Simulation summary

B$_4$F$_9$P in No. 62 by DFT-r2SCAN => shear modulus 5 GPa, Young's modulus 11 GPa
Rh$_2$Ru in No. 139 by DFT-r2SCAN => shear modulus 185 GPa, Young's modulus 459 GPa
Ag$_2$Nb$_4$O$_{11}$ in No. 9 by DFT-r2SCAN => shear modulus 38 GPa, Young's modulus 106 GPa
Ca$_2$O$_3$V in No. 164 by r2SCAN+U+rVV10 => shear modulus 95 GPa, Young's modulus 233 GPa
MnIn8(PF6)7F6 in P1 by DFT-r2SCAN => shear modulus 4 GPa, Young's modulus 11 GPa
Sr2Cu2In in Immm by r2SCAN+rVV10 => shear modulus 20 GPa, Young's modulus 53 GPa
GaPd$_2$Sm in No. 62 by DFT-r2SCAN => shear modulus 35 GPa, Young's modulus 96 GPa
As$_3$SSc$_4$ in No. 65 by r2SCAN+rVV10 => shear modulus 67 GPa, Young's modulus 164 GPa
Ir2BiO6 in No. 162 by r2SCAN+rVV10 => shear modulus 59 GPa, Young's modulus 156 GPa
La$_3$N$_6$Ta$_2$ in No. 139 by DFT-r2SCAN => shear modulus 91 GPa, Young's modulus 231 GPa
Cd7Ga in P-6m2 by DFT-PBEsol => shear modulus 3 GPa, Young's modulus 10 GPa
Fe5GaAl2 in I4/mmm by DFT-r2SCAN => shear modulus 76 GPa, Young's modulus 195 GPa
O$_7$SrV$_3$ in No. 59 by r2SCAN+U => shear modulus 23 GPa, Young's modulus 61 GPa
O$_8$SrTe$_3$ in No. 84 by DFT-r2SCAN => shear modulus 30 GPa, Young's modulus 81 GPa
BiCTi$_3$ in No. 221 by r2SCAN+rVV10 => shear modulus 39 GPa, Young's modulus 107 GPa
BaO$_6$TeZr in No. 163 by r2SCAN+rVV10 => shear modulus 39 GPa, Young's modulus 102 GPa
D022-Ga$_3$Ti in No. 139 by DFT-r2SCAN => shear modulus 84 GPa, Young's modulus 203 GPa
As$_4$Mo$_3$Ti in No. 6 by r2SCAN+rVV10 => shear modulus 89 GPa, Young's modulus 227 GPa
Ca2Co12P7 in P-6 by DFT-r2SCAN => shear modulus 110 GPa, Young's modulus 275 GPa
CrO$_7$P$_2$ in No. 4 by r2SCAN+rVV10 => shear modulus 47 GPa, Young's modulus 115 GPa
LTO La$_2$NiO$_4$ by r2SCAN+U => shear modulus 70 GPa, Young's modulus 181 GPa
AlNZr$_2$ MAX phase by r2SCAN+rVV10 => shear modulus 106 GPa, Young's modulus 259 GPa
Al$_2$PrSi$_2$ in No. 164 by DFT-r2SCAN => shear modulus 44 GPa, Young's modulus 112 GPa
Pr$_2$Rh$_5$Sn$_4$ in No. 69 by DFT-r2SCAN => shear modulus 43 GPa, Young's modulus 114 GPa